Calculated properties

low quartz (SiO2), N substituting for O paired with interstitial F (N_O–F_i), charge -1, spin 1/2, about C1 symmetry, nucleus: O with 2 Si at 1.61 to 1.62 Å, 2.8 Å from the atom with the most spin by PBEsol on HSE06 geometries -> isotropic hyperfine interaction with the oxygen-17 nucleus -2.18 MHz, electron–nuclear dipolar coupling constant T for ¹⁷O (A∥ = A_iso + 2T) -3.68 MHz, ¹⁷O quadrupolar coupling constant CQ -5.35 MHz, Voronoi spin population of the atom 0.019 electrons